Computed values

At the r²SCAN level, SrZn2Ga [R-3m] shows a lowest optical phonon frequency at Γ (imaginary shown as negative) of 25.54 cm-1.
At the rVV10 level, ZrIr2SSe5 [Cm] shows a lowest optical phonon frequency at Γ (imaginary shown as negative) of 62.63 cm-1.
At the HSE06 level, La3YBi4 [Cmmm] shows a lowest optical phonon frequency at Γ (imaginary shown as negative) of 48.02 cm-1.
According to PET-MAD-S 1.6 (machine-learned potential), YScSe2 [R-3m] has a lowest optical phonon frequency at Γ (imaginary shown as negative) of 106.2 cm-1.
According to HSE06, ScGa2Al3 [P-4m2] has a lowest optical phonon frequency at Γ (imaginary shown as negative) of 76.27 cm-1.
At the PET-MAD-S 1.6+D3(BJ) (machine-learned potential) level, KGeP [P3m1] shows a lowest optical phonon frequency at Γ (imaginary shown as negative) of 112.9 cm-1, a mean κ_lat (T = 300 K) of 8.845 W m-1 K-1, a lattice thermal conductivity perpendicular to the c axis at 300 K of 9.866 W m-1 K-1, a lattice thermal conductivity in the c direction at 300 K of 6.804 W m-1 K-1 and an isotropic average of the lattice thermal conductivity tensor at 300 K in the absence of isotopic disorder of 9.319 W m-1 K-1.
According to PET-MAD-S 1.6 (machine-learned potential), WMo2 [P-1] (+3% biaxial strain in the (010) plane, other dimensions held) has a lowest optical phonon frequency at Γ (imaginary shown as negative) of 95.75 cm-1.
At the PBEsol level, In3Al3Sb2As4 [P3m1] (-2% isotropic strain within the (11-20) plane) shows a lowest optical phonon frequency at Γ (imaginary shown as negative) of 27.49 cm-1.
At the LDA level, ScZrRuPt [F-43m] shows a lowest optical phonon frequency at Γ (imaginary shown as negative) of 114.4 cm-1.
According to SevenNet-l3i5 (machine-learned potential), SrCdOTe [P6_3mc] has a lowest optical phonon frequency at Γ (imaginary shown as negative) of 34.22 cm-1.
At the PET-MAD-S 1.6 (machine-learned potential) level, Zn2HfO4 [Pbam] shows a lowest optical phonon frequency at Γ (imaginary shown as negative) of 44.92 cm-1, a mean κ_lat (T = 300 K) of 7.423 W m-1 K-1 and an isotropic average of the lattice thermal conductivity tensor at 300 K in the absence of isotopic disorder of 7.504 W m-1 K-1.
According to HSE06, Mg2SnPbPAs3 [P1] has a lowest optical phonon frequency at Γ (imaginary shown as negative) of 61.23 cm-1.
At the HSE06 level, Ti2Ta5Hf [I4/mmm] shows a lowest optical phonon frequency at Γ (imaginary shown as negative) of -108.7 cm-1.
According to PBEsol, ordered Ta0.5Nb0.5Co2Al3 [I4/mmm] (+0.5% isotropic strain within the (100) plane) has a lowest optical phonon frequency at Γ (imaginary shown as negative) of 116.0 cm-1.
At the PBEsol level, RuPtAgAl [F-43m] shows a lowest optical phonon frequency at Γ (imaginary shown as negative) of 137.4 cm-1.
At the PET-OMat-S (machine-learned potential) level, TiNbGaAl [Pmmm] (+2% isotropic strain within the (100) plane) shows a lowest optical phonon frequency at Γ (imaginary shown as negative) of 152.1 cm-1.
According to PBEsol, MgNiO2 [I41/amd] (+2% biaxial strain in the (001) plane, other dimensions held) (remark: not the ground state) has a lowest optical phonon frequency at Γ (imaginary shown as negative) of 178.6 cm-1.
According to r²SCAN+D3(BJ), tetragonal CHN (at p = 6 GPa) has a lowest optical phonon frequency at Γ (imaginary shown as negative) of 326.0 cm-1.
According to r²SCAN, ordered Ga0.25Al0.75P0.5As0.5 [Pmm2] (at p = 3 GPa) has a lowest optical phonon frequency at Γ (imaginary shown as negative) of 87.67 cm-1, a mean κ_lat (T = 300 K) of 43.79 W m-1 K-1 and an isotropic average of the lattice thermal conductivity tensor at 300 K in the absence of isotopic disorder of 44.30 W m-1 K-1.
At the PBEsol level, V2WMo [Fm-3m] (at 6 GPa) shows a lowest optical phonon frequency at Γ (imaginary shown as negative) of 203.6 cm-1.
According to r²SCAN, ScPtNiZn [I-4m2] has a lowest optical phonon frequency at Γ (imaginary shown as negative) of 132.9 cm-1.
According to PBEsol, Al5C3N [P6_3mc] (uniaxial strain ε = -1% along [11-20]) has a lowest optical phonon frequency at Γ (imaginary shown as negative) of 80.21 cm-1, an average ε∞ of 7.247 and an isotropically averaged refractive index n(λ → ∞) of 2.692.
According to PBEsol, Al2WO6 [P-31m] (at 5 GPa) has a lowest optical phonon frequency at Γ (imaginary shown as negative) of 262.4 cm-1, a mean κ_lat (T = 300 K) of 28.01 W m-1 K-1, a lattice thermal conductivity perpendicular to the c axis at 300 K of 26.49 W m-1 K-1, a lattice thermal conductivity in the c direction at 300 K of 31.06 W m-1 K-1 and an isotropic average of the lattice thermal conductivity tensor at 300 K in the absence of isotopic disorder of 28.35 W m-1 K-1.
According to PBEsol, ordered Cd0.4Hg0.6S0.6Se0.4 [Imm2] has a lowest optical phonon frequency at Γ (imaginary shown as negative) of 22.02 cm-1.